First-principles data

CoSi2, B step (close-packed, with a triangular microfacet) on the (111) surface, fluorite structure, unreconstructed, one layer high by r2SCAN+rVV10 on rescaled PBEsol geometries (remark: not checked against measurements; not resolved from the numerical error) => step-step repulsion strength A (energy per length A/w² at step spacing w) 442 meV Å